{"compound": "a-Ga-Zn-O (cation ratio Ga:Zn = 2:1)", "system": "Zn atom (bonded to 4 O; 3.09 Å from the defect) at interstitial H (charge -1; as H on metal; nearest metals Zn at 1.6 Å, Ga at 1.8 Å, Ga at 2.9 Å, Zn at 3.1 Å and Zn at 3.2 Å)", "method": "HSE06 on r²SCAN geometries", "remark": "such values missed their lab check; a learned potential made the glass; usually not the lowest form at this charge; the sign means little, as η is near 1", "QCC C_Q for Zn-67 [MHz]": -19.7}